DFT results

- RbPb2I4Br (space group No. 14): vdW-DF3-opt2 volume per atom 37.5 Å^3/atom
- Pb8La4V5S22 (space group P-1): r2SCAN+rVV10 volume per atom 22.6 Å^3/atom